When CeFe2Mg3 (space group P6/mmm) (lattice parameters set to CeFe2Al3 values) is calculated with DFT-PBEsol (remark: doubtful), the mean NN distance is 2.604 angstrom and the average nearest-neighbor distance at the 8-coordinate Mg site is 2.570 angstrom.
We ran rSCAN on Cs3NiO2 (space group P42/mnm) and found that its DOS within ~0.4 eV of E$_F$ is 0.464 states/eV per atom, its spin polarisation in the vicinity of the Fermi level is -99.93 % and its maximum site-projected spin moment is 0.792 μ_B.